Computed values

DFT-PBE run on alpha-germanium, (001) face, H-capped slab of thickness 14.4 Å finished: centre-to-centre vertical distance between the film's highest and lowest atoms other than hydrogen = 12.85 Å, minimum interatomic distance excluding H atoms = 2.473 Å
DFT-PBEsol run on zinc-blende SiGe (space group F-43m), (110) surface, 9.8 Å film, hydrogen-capped finished: centre-to-centre vertical distance between the film's highest and lowest atoms other than hydrogen = 7.803 Å, minimum interatomic distance excluding H atoms = 2.390 Å
DFT (LDA) run on 4H-silicon carbide, (10-10) face, H-capped slab of thickness 5.3 Å finished: centre-to-centre vertical distance between the film's highest and lowest atoms other than hydrogen = 4.388 Å, minimum interatomic distance excluding H atoms = 1.865 Å
DFT-PBEsol run on diamond cubic silicon, (001) face, H-capped slab of thickness 6.8 Å finished: centre-to-centre vertical distance between the film's highest and lowest atoms other than hydrogen = 5.375 Å, minimum interatomic distance excluding H atoms = 2.338 Å